When mercury(I) oxide (Hg2O) (P21/c) is calculated with r2SCAN+rVV10, the enthalpy of formation is -0.28 eV/atom.